Relaxed structures from a DFT study of N on O's site near the interface of amorphous Al2O3 on amorphous In3GaZn2O8

They can include metastable forms and reference structures, such as a clean host or a free molecule. Learned potentials proposed many of the starting structures, and made any amorphous part.

A periodic cell (Al104Ga20In60NO315Zn40, charge +4, net moment 1 μB), relaxed in HSE06:
540
Lattice="11 11 0 -11 11 0 0 0 26.1985" pbc="T T T"
O -3.468 9.439 0.236
O 0.339 10.071 0.199
O 0.319 21.06 0.207
O 7.524 9.492 0.29
In -2.707 3.545 0.375
O 5.416 7.161 0.363
In -2.811 14.545 0.363
In 2.557 3.732 0.611
O -5.479 7.146 0.626
In 2.563 14.75 0.668
Zn -4.069 11.206 0.761
Zn -7.424 11.316 0.759
Zn 6.946 11.276 0.847
Zn 3.623 11.373 0.79
Ga -5.316 16.314 0.949
O -1.753 5.208 1.007
O -1.811 16.195 0.959
In 3.435 7.483 1.111
O 1.309 7.725 1.133
In -1.616 9.105 1.068
O -5 14.216 1.059
Ga 5.723 16.267 1.073
In 3.454 18.443 1.089
O 1.307 18.71 1.133
In -1.603 20.144 1.052
O 5.986 14.237 1.19
O 3.83 5.228 1.372
In 0.117 6.012 1.404
O 3.845 16.211 1.444
In 0.047 17.039 1.367
Zn 0.06 2.446 1.611
Zn 0.027 13.409 1.585
O -1.807 2.292 1.729
O -7.747 9.653 1.739
O 3.257 9.686 1.74
O -1.847 13.276 1.664
Zn -9.681 9.709 1.947
Zn 1.321 9.772 1.943
O -7.715 13.031 1.886
O 3.273 13.056 1.958
O 1.046 4.015 2.26
O 1.026 14.944 2.289
O -1.573 18.52 2.347
O -1.524 7.506 2.388
O -5.149 11.134 2.385
O 5.814 11.174 2.449
O -2.157 10.522 2.559
O 8.823 10.553 2.556
O -10.151 11.824 2.561
O 0.832 11.814 2.589
O -4.525 16.733 2.635
Zn -2.59 16.777 2.646
Zn -2.531 5.756 2.703
In -5.636 13.127 2.686
O -4.463 5.668 2.757
In 5.317 13.175 2.803
O 3.974 7.271 3.148
O -7.119 7.243 3.162
Zn 4.087 5.13 3.358
Zn 4.037 16.17 3.441
Zn -2.152 2.746 3.549
Ga -0.708 11.108 3.511
Ga 10.3 11.142 3.467
Ga -8.662 12.559 3.463
Ga 2.294 12.575 3.505
Zn -2.159 13.741 3.481
O 0.595 6.536 3.62
In -6.801 9.416 3.589
O 0.233 9.466 3.624
In 4.249 9.511 3.564
O 0.5 17.499 3.576
O 0.195 20.468 3.599
O -3.847 12.96 3.925
O -1.629 15.532 3.949
O -1.566 4.526 4.02
O 7.13 13.004 3.971
Ga -0.785 7.754 4.085
In -3.802 10.7 4.094
In 7.222 10.757 4.144
O -6.301 14.463 4.091
Ga -0.852 18.758 4.055
O -4.914 8.934 4.188
O 6.109 8.991 4.191
O 4.66 14.523 4.245
Zn 2.234 18.097 4.242
In 0.628 4.464 4.297
Zn 2.361 7.107 4.293
O -7.542 11.318 4.273
O 3.465 11.372 4.31
In 0.572 15.439 4.296
In -4.623 6.894 4.529
In 6.313 6.943 4.476
O -0.989 1.501 4.628
O -0.955 12.539 4.614
O 2.674 5.266 4.8
O 1.733 2.591 4.878
O 2.57 16.275 4.859
O -2.553 18.162 4.911
O -2.494 7.158 4.952
O 1.707 13.569 4.967
O -8.15 8.676 5.204
O 2.949 8.723 5.217
Zn 1.18 9.499 5.348
Zn 1.11 20.511 5.357
O -2.22 10.219 5.529
In -4.776 13.896 5.541
O 8.745 10.231 5.588
In 6.262 13.894 5.649
O -4.261 16.009 5.587
O -4.167 5.003 5.667
O -0.251 19.123 5.841
O -0.208 8.155 5.886
In -2.153 16.081 5.939
In -2.069 5.012 6.042
Zn -6.741 11.511 6.011
O -4.722 11.514 5.955
O 6.269 11.551 6.006
Zn 4.249 11.532 6.061
In 3.035 3.898 6.218
O -5.862 6.945 6.237
O 5.165 7.031 6.245
In 3.059 14.874 6.21
O 0.084 4.89 6.284
O -0.022 15.835 6.268
In -1.981 12.131 6.369
Zn 1.084 1.607 6.508
In 9.104 12.088 6.49
Zn 1.101 12.561 6.591
O -6.561 13.402 6.573
In -2.214 8.416 6.707
O 4.439 13.401 6.663
O -2.908 14.023 6.668
In -2.236 19.456 6.735
O -2.927 2.985 6.779
O 1.311 10.645 6.851
O -9.884 10.665 6.855
Zn 0.327 6.619 7.045
Zn 0.274 17.583 6.998
In -7.227 8.18 7.066
In 3.895 8.346 7.103
Zn -5.228 16.505 7.224
Zn -5.159 5.497 7.282
O -1.764 17.511 7.528
O -0.45 2.008 7.551
O -1.699 6.488 7.616
O -6.758 10.212 7.55
O 2.038 2.863 7.749
O 4.253 10.404 7.71
O 1.771 7.773 7.843
O -0.45 12.58 7.8
O 2.029 13.844 7.838
O 1.677 18.748 7.844
O 7.086 8.836 7.911
O 4.11 4.727 8.017
O -3.815 8.813 7.969
In -4.697 10.769 7.974
In 6.387 10.848 8.02
O 4.124 15.709 8.069
Ga 1.03 9.472 8.195
Ga 0.845 20.471 8.195
O -2.851 11.68 8.26
O 8.299 11.624 8.418
In -7.111 13.5 8.674
In 3.993 13.578 8.729
In -3.412 13.858 8.708
O -0.745 9.274 8.835
O -4.222 15.863 8.829
O -0.907 20.223 8.795
O -4.191 4.937 8.913
O -5.189 12.694 8.908
In 7.78 13.85 8.876
O 5.922 12.783 8.988
In 0.327 3.056 9.116
Zn -2.449 16.719 9.117
O -6.737 7.864 9.169
O 4.295 8.068 9.171
In 0.421 13.97 9.223
Zn -2.346 5.687 9.259
In -1.274 11.268 9.406
O -1.476 14.995 9.504
O -1.575 3.927 9.729
In 6.446 8.16 9.744
In -7.183 10.028 9.742
Zn 2.284 7.504 9.782
In -4.442 8.13 9.812
O -9.285 9.619 9.826
Zn 2.218 18.496 9.806
O 1.83 9.688 9.859
In 3.888 10.202 9.93
O -7.811 11.986 9.889
In 4.682 5.244 9.954
In 4.785 16.355 9.968
O -5.115 10.07 10.179
In 9.271 11.126 10.157
O 6.02 10.17 10.255
O 3.223 12.225 10.275
Ga -0.944 19.126 10.325
O -0.162 1.388 10.413
O 1.734 3.828 10.423
Ga -0.781 8.137 10.412
O -2.582 18.255 10.367
O -2.461 7.321 10.454
O 0.52 6.892 10.57
O -0.042 12.353 10.565
O 1.803 14.758 10.62
O 0.415 17.928 10.556
Zn -9.511 11.478 10.675
O -3.238 13.202 10.728
O -6.535 14.309 10.668
O 4.665 14.438 10.759
O 7.988 12.761 10.902
Zn -5.162 12.9 10.942
O 3.155 6.319 11.05
O 5.922 6.526 10.981
Zn 6.002 12.798 10.976
O -5.007 6.583 11.141
Zn 1.013 10.884 11.242
O 3.105 17.245 11.15
Ga 3.108 13.686 11.435
N -2.748 11.187 11.451
In -2.073 14.617 11.516
O -1.188 20.56 11.534
Ga 2.879 2.922 11.627
O -0.574 9.503 11.655
In 1.203 16.416 11.766
In -1.707 2.969 11.918
In 1.364 5.389 11.891
O -7.369 9.454 11.923
O 3.842 9.409 11.954
Zn -3.072 6.495 12.202
Zn -3.325 17.729 12.2
In 4.505 7.371 12.29
In -6.547 7.473 12.305
Zn -5.505 10.333 12.28
O -8.883 12.391 12.311
O -0.333 15.023 12.377
O -0.113 3.986 12.537
Zn 5.693 10.223 12.533
O -2.368 11.361 12.514
O 5.389 12.114 12.639
O -2.947 4.637 12.693
O -5.55 12.165 12.66
O -3.22 15.835 12.683
O 6.306 8.374 12.765
O -4.867 8.621 12.792
O 2.922 4.228 12.909
O 1.682 11.152 13.029
O 2.939 13.859 13.255
Ga -1.04 20.017 13.319
O -0.913 1.436 13.375
Ga -0.924 9.019 13.391
O -2.307 7.805 13.514
In -8.523 9.413 13.645
In 2.58 9.351 13.604
O -2.255 18.648 13.567
Ga 0.91 1.466 13.665
O 0.645 19.304 13.667
O 0.985 16.519 13.934
O 0.794 5.776 14.003
O 3.494 7.488 14.027
O 3.363 18.453 13.994
O 0.715 8.522 14.076
Ga 1.833 12.615 14.055
O 5.644 14.759 14.095
Al -0.163 15.183 14.099
Al -3.6 4.163 14.243
Ga 5.954 12.881 14.184
Al 0.043 4.225 14.264
Ga -4.899 12.754 14.269
O -5.229 14.638 14.315
Al -3.488 15.203 14.322
O -3.056 13.362 14.363
Zn 3.947 4.279 14.462
O 7.727 13.404 14.456
Zn 3.84 15.16 14.46
In -3.93 8.687 14.592
O 6.411 10.521 14.629
O -9.607 10.926 14.554
In 7.167 8.565 14.652
O 0.561 13.736 14.719
O 1.061 2.9 14.807
O -4.391 10.723 14.792
O 9.481 9.95 14.859
O -1.351 10.106 14.91
Al 0.783 18.003 14.869
O -1.597 15.535 15.021
Al 0.756 7.085 15.091
O -1.364 4.414 15.331
In 9.22 12.108 15.264
O -3.693 5.561 15.397
O -3.741 16.666 15.417
In -1.909 12.067 15.474
O 3.07 9.387 15.648
O -7.916 9.316 15.699
Al -7.367 7.56 15.823
O 1.881 11.976 15.845
O 4.048 16.637 15.845
O -0.738 18.207 15.821
O -0.82 7.261 15.937
O -5.372 7.618 15.9
Al 3.698 7.601 15.87
O 4.113 5.758 15.951
Al -2.021 5.926 16.033
O 5.656 7.688 15.99
O 5.257 12.557 15.95
Al -2.048 17 15.976
O -5.613 12.564 16.06
O 1.925 17.778 16.16
O 3.116 3.526 16.34
O 1.994 6.874 16.262
Al -1.218 8.981 16.335
Al -9.12 10.496 16.266
Al 6.222 11.079 16.28
O 2.967 14.379 16.28
Al -1.162 19.922 16.294
Al -5.24 5.806 16.393
Al 5.801 5.856 16.472
Al 1.931 10.367 16.471
Al -4.768 11.072 16.478
Al 1.142 13.534 16.547
Al 1.318 2.647 16.595
O 8.145 8.403 16.632
O -2.938 8.547 16.563
O -0.522 2.065 16.736
Al 2.362 16.111 16.666
Al 2.487 5.203 16.782
O 7.884 11.413 16.792
O -0.621 12.988 16.849
O -8.864 12.115 16.868
O 0.34 20.69 16.916
O 0.354 9.693 17.031
O -3.086 11.334 17.013
Al -6.378 13.849 17.026
Al 4.549 13.8 17.044
O 0.63 15.259 16.993
O 0.783 4.365 17.076
Al -1.179 3.639 17.291
O 5.565 9.865 17.342
O 5.708 15.142 17.267
O -5.221 15.184 17.3
O -5.5 9.77 17.382
Al -1.194 14.592 17.435
Al -4.45 8.228 17.473
Al 6.579 8.29 17.509
O -2.089 5.211 17.643
O -2.078 16.158 17.552
O -7.165 7.679 17.811
O 8.078 13.907 17.761
O -4.375 6.393 17.934
O 3.841 7.88 17.891
O -2.904 13.877 17.87
O -4.347 17.416 18.022
Al -3.72 4.443 18.121
O 2.696 10.532 18.09
O -8.387 10.218 18.192
Al -3.694 15.46 18.153
Al -6.921 9.331 18.318
Al 4.17 9.529 18.344
Al 7.939 12.267 18.344
O 2.526 16.244 18.409
O 2.629 5.383 18.535
Al -3.072 12.258 18.499
O -6.78 13.021 18.503
O 4.162 12.978 18.548
O 1.452 13.37 18.501
O 1.476 2.59 18.749
Al -8.442 12.106 18.712
Al 0.851 20.615 18.654
Al 0.784 9.604 18.799
Al 2.678 17.919 18.907
O -0.755 3.529 19.126
Al 1.141 4.412 19.068
Al 2.836 7.035 19.083
Al 2.602 12.116 19.076
Al 1.076 15.372 19.067
O 1.322 18.984 19.131
O -4.17 8.525 19.226
O -4.553 11.594 19.181
O 6.484 11.677 19.16
O -0.668 14.485 19.191
O 1.414 8.06 19.269
O 6.805 8.588 19.251
O 9.349 11.908 19.346
O -0.836 20.113 19.253
O -0.849 9.105 19.354
O 0.035 16.768 19.433
Al -0.096 1.878 19.465
O 0.076 5.796 19.461
O -10.179 11.227 19.497
O -1.643 11.883 19.466
Al -0.089 12.8 19.5
O 0.871 11.194 19.602
Al -3.783 6.796 19.689
Al -3.794 17.895 19.724
O -3.508 4.763 19.866
Al -1.547 5.049 19.903
O -3.432 15.659 19.897
Al -0.343 18.462 19.895
O -2.073 6.821 20.033
Al -0.344 7.434 19.968
Al -5.951 12.527 20.009
Al -1.568 16.068 19.963
O -2.083 17.826 20.018
O -6.495 9.33 20.107
O 4.52 9.66 20.055
Al 5.124 12.542 20.065
Al 9.466 10.375 20.238
Al -4.66 9.954 20.289
Al 6.338 10.025 20.318
Al -1.556 10.348 20.353
O -7.678 11.862 20.413
O 3.409 17.752 20.493
O 3.561 6.808 20.691
O 3.356 11.96 20.654
O -5.088 6.404 20.842
O 1.86 15.245 20.818
O 1.842 4.322 20.898
O 6.04 6.332 20.93
O 7.966 10.22 21.046
O -5.078 13.797 20.994
O 5.921 13.889 20.985
O -3.078 10.194 21.09
O 0.447 1.91 21.215
O 0.506 12.931 21.206
Al -6.219 7.747 21.26
Al -4.777 15.573 21.305
Al 6.133 15.673 21.32
Al -10.043 11.197 21.399
O -5.468 11.335 21.384
O 5.658 11.427 21.448
O -8.946 9.806 21.522
O 1.999 9.838 21.549
Al -7.231 10.455 21.47
O -1.161 4.659 21.608
Al 3.767 10.368 21.591
Al 0.937 11.234 21.597
O -1.166 15.647 21.622
Al 2.924 16.475 21.588
O 0.116 18.445 21.611
Al 2.939 5.48 21.666
O 0.107 7.462 21.674
O 10.413 10.423 21.697
Al 4.974 7.49 21.797
O -0.626 10.467 21.811
O -4.892 8.772 21.936
O 6.166 8.827 21.959
Al 1.348 3.095 22.063
Al 1.373 14.119 22.099
O 4.357 15.614 22.193
O 4.35 4.556 22.259
Al -4.49 12.617 22.329
Al 6.525 12.765 22.324
Al 1.664 8.202 22.402
Al 1.667 19.146 22.37
Al 0.101 5.767 22.52
Al 0.064 16.78 22.515
O -7.416 8.218 22.561
O 3.608 8.503 22.598
Al -3.532 9.545 22.667
Al 7.558 9.641 22.65
O -2.837 13.276 22.697
O 8.18 13.331 22.708
O 1.845 17.265 22.736
O -3.825 4.878 22.829
O 1.893 6.359 22.791
O -3.811 15.833 22.837
Al -2.175 4.126 22.972
O -8.282 13.365 22.98
Al -2.17 15.114 22.985
O 2.762 13.533 23.062
O 0.651 4.069 23.314
O -7.068 10.865 23.282
O 3.994 11.002 23.333
O 0.576 15.052 23.316
O -10.032 11.396 23.407
O 1.061 11.55 23.434
Al -0.535 21.038 23.402
O -2.112 8.85 23.469
Al -0.678 9.933 23.467
O -4.038 11.048 23.547
Al -6.893 14.321 23.485
Al 4.157 14.487 23.548
O -2.026 19.945 23.456
O 5.106 6.758 23.567
O 7.074 11.132 23.612
O -5.455 13.318 23.676
O 5.584 13.431 23.716
O -1.244 16.907 23.743
O -1.202 5.872 23.763
O 0.72 19.794 23.845
O 0.708 8.869 23.871
Al -8.4 11.809 23.851
Al 2.69 11.976 23.916
O -6.046 6.388 24.116
Al -4.487 16.849 24.134
Al -4.489 5.734 24.245
Al -6.904 7.863 24.198
Al 4.111 8.091 24.234
Al -5.642 10.765 24.334
Al 8.512 12.494 24.265
Al -2.417 12.553 24.272
Al -1.813 7.338 24.433
Al 5.433 10.926 24.365
Al -1.785 18.419 24.389
O -1.65 3.378 24.605
O -1.176 11.308 24.553
O 9.821 11.335 24.574
O -1.672 14.357 24.605
O -5.654 9.056 24.792
O 5.367 9.215 24.832
O -3.499 18.183 24.794
Al 0.075 3.844 24.944
O -3.496 7.074 24.869
Al 0.067 14.817 24.964
O 2.778 8.047 25.334
Al 0.547 11.589 25.321
O -7.027 14.354 25.267
O 4 14.423 25.33
O 2.776 19.017 25.336
Al 0.501 0.603 25.364
O -8.685 11.572 25.53
Al -5.36 13.527 25.545
O -4.535 15.719 25.488
O -4.435 4.575 25.581
Al 0.973 8.424 25.624
O 2.354 11.626 25.571
O -3.567 12.79 25.612
Al 5.695 13.653 25.624
Al 0.982 19.401 25.608
O 7.464 12.817 25.68
O -0.781 7.795 25.773
Al -4.507 8.182 25.828
Al 6.519 8.277 25.797
O -5.841 11.723 25.82
O 0.435 13.301 25.84
O -0.778 18.776 25.783
O 0.471 2.332 25.854
O 5.191 11.833 25.869
O 1.013 4.943 25.953
O 0.99 15.916 25.983
